{"compound": "C9H9BrO3", "space_group": "P2_1, No. 4", "method": "r2SCAN+rVV10 shifted to the HSE06 gap", "n_b(589 nm)": 1.72, "refractive index (589 nm, 37° from c)": 1.75, "refractive index n at 48° from [100] (λ = 589 nm)": 1.81}
{"compound": "GaCdBrCl4", "space_group": "C2/m, No. 12", "method": "r2SCAN+rVV10 shifted to the HSE06 gap", "n_b(589 nm)": 1.66, "refractive index (589 nm, 24° from c)": 1.69, "refractive index n at 29° from [100] (λ = 589 nm)": 1.72}
{"compound": "HfSe3", "space_group": "P2_1/m, No. 11", "method": "r2SCAN+rVV10 shifted to the HSE06 gap", "RI (λ = 589 nm, ⊥ ab plane)": 3.00, "n_b(589 nm)": 3.76, "n (E ∥ a, λ = 589 nm)": 4.14}
{"compound": "C13H14ClNO2S2", "space_group": "P2_1, No. 4", "method": "r2SCAN+rVV10 shifted to the HSE06 gap", "n_b(589 nm)": 1.73, "principal refractive index at 589 nm (axis nearly normal to the ab plane)": 1.74, "refractive index n at 5° from [100] (λ = 589 nm)": 1.95}
{"compound": "Cs3InO3", "space_group": "C2/m", "method": "r2SCAN+rVV10 shifted to the HSE06 gap", "refractive index (589 nm, 38° from c)": 1.85, "n_b(589 nm)": 1.89, "refractive index n at 51° from [100] (λ = 589 nm)": 1.91}
{"compound": "SbTeI", "space_group": "C2/m, No. 12", "method": "r2SCAN+rVV10 shifted to the HSE06 gap", "refractive index (589 nm, 14° from c)": 3.68, "refractive index n at 53° from [100] (λ = 589 nm)": 4.40, "n_b(589 nm)": 5.23}
{"compound": "HfCu2Bi2O4S2", "space_group": "I4/mmm, No. 139", "method": "r2SCAN shifted to the HSE06 gap + SOC", "ordinary refractive index at 589 nm": 4.07, "real part of the refractive index for E ∥ c at 589 nm": 3.71}
{"compound": "Rb4ThO4", "space_group": "C2/m", "method": "r2SCAN shifted to the HSE06 gap", "refractive index n at 3° from [100] (λ = 589 nm)": 1.83, "n_b(589 nm)": 1.86, "principal refractive index at 589 nm (axis nearly normal to the ab plane)": 1.87}
{"compound": "CdCl6", "space_group": "P-1, No. 2", "method": "r2SCAN+rVV10 shifted to the HSE06 gap", "refractive index (589 nm, 32° from c)": 1.70, "refractive index n at 30° from [100] (λ = 589 nm)": 1.72, "real part of the refractive index at 589 nm with the electric field 29° off the b axis": 2.49}
{"compound": "Cs2Ce2VSe6", "space_group": "C2/m", "method": "r2SCAN+rVV10 shifted to the HSE06 gap", "refractive index n at 7° from [100] (λ = 589 nm)": 2.84, "n_b(589 nm)": 2.90, "principal refractive index at 589 nm (axis nearly normal to the ab plane)": 2.69}
{"compound": "FeCoLi4O6", "space_group": "P1, No. 1", "method": "r2SCAN+U shifted to the HSE06 gap", "refractive index n at 59° from [100] (λ = 589 nm)": 2.46, "refractive index (589 nm, 31° from c)": 2.77, "real part of the refractive index at 589 nm with the electric field 28° off the b axis": 3.08}
{"compound": "AuBiO3", "space_group": "Pnma, No. 62", "method": "r2SCAN+rVV10 shifted to the HSE06 gap", "n (E ∥ a, λ = 589 nm)": 2.50, "n_b(589 nm)": 2.94, "real part of the refractive index for E ∥ c at 589 nm": 3.03}
{"compound": "C13H11N3O2S", "space_group": "P-1", "method": "r2SCAN+rVV10 shifted to the HSE06 gap", "refractive index n at 13° from [100] (λ = 589 nm)": 1.74, "refractive index (589 nm, 16° from c)": 1.87, "real part of the refractive index at 589 nm with the electric field 32° off the b axis": 2.00}
{"compound": "Sn6GeF16", "space_group": "C2/c, No. 15", "method": "r2SCAN+rVV10 shifted to the HSE06 gap", "n_b(589 nm)": 1.79, "refractive index n at 10° from [100] (λ = 589 nm)": 1.81, "refractive index (589 nm, 11° from c)": 1.85}
{"compound": "La3Re2O10", "space_group": "C2/m", "method": "r2SCAN shifted to the HSE06 gap", "refractive index (589 nm, 39° from c)": 2.47, "real part of the refractive index at 589 nm with the electric field 11° off the b axis": 2.01, "refractive index n at 18° from [100] (λ = 589 nm)": 2.23}
{"compound": "BeK4P2", "space_group": "R-3m, No. 166", "method": "r2SCAN+rVV10 shifted to the HSE06 gap", "ordinary refractive index at 589 nm": 2.20, "real part of the refractive index for E ∥ c at 589 nm": 2.68}
{"compound": "CoV5(PO4)6", "space_group": "P1", "method": "r2SCAN+U shifted to the HSE06 gap", "refractive index (589 nm, 23° from c)": 2.02, "real part of the refractive index at 589 nm with the electric field 57° off the b axis": 2.10, "refractive index n at 47° from [100] (λ = 589 nm)": 2.13}
{"compound": "MnYO3", "space_group": "P2_1/c, No. 14", "method": "r2SCAN+U shifted to the HSE06 gap", "n_b(589 nm)": 2.03, "refractive index n at 7° from [100] (λ = 589 nm)": 2.09, "principal refractive index at 589 nm (axis nearly normal to the ab plane)": 2.27, "measured": "MnYO3 (hexagonal, P63cm): refractive index = 4 (far infrared, 15 to 50 cm-1, far-infrared transmission)"}
{"compound": "SrSe3", "space_group": "Pc", "method": "r2SCAN+rVV10 shifted to the HSE06 gap", "principal refractive index at 589 nm (axis nearly normal to the ab plane)": 2.76, "n_b(589 nm)": 2.75, "refractive index n at 4° from [100] (λ = 589 nm)": 4.12}
{"compound": "CoBiCaO5", "space_group": "P2_1/c, No. 14", "method": "r2SCAN+U shifted to the HSE06 gap", "refractive index at 589 nm nearly normal to the bc plane": 2.05, "refractive index (589 nm, 3° from c)": 2.21, "n_b(589 nm)": 2.32}
{"compound": "Ni3TeO6", "space_group": "R-3, No. 148", "method": "r2SCAN+U shifted to the HSE06 gap", "ordinary refractive index at 589 nm": 2.07, "real part of the refractive index for E ∥ c at 589 nm": 2.05}
{"compound": "TlNaIBr", "space_group": "R3m, No. 160", "method": "r2SCAN shifted to the HSE06 gap + SOC", "ordinary refractive index at 589 nm": 2.18, "real part of the refractive index for E ∥ c at 589 nm": 2.33}
{"compound": "U4PbO12", "space_group": "C2/m, No. 12", "method": "r2SCAN+U shifted to the HSE06 gap", "principal refractive index at 589 nm (axis nearly normal to the ab plane)": 2.18, "n_b(589 nm)": 2.19, "refractive index n at 8° from [100] (λ = 589 nm)": 2.20}
{"compound": "LiTlPbCl4", "space_group": "P21/m", "method": "r2SCAN shifted to the HSE06 gap + SOC", "n_b(589 nm)": 2.07, "refractive index at 589 nm nearly normal to the bc plane": 2.11, "refractive index (589 nm, 4° from c)": 2.20}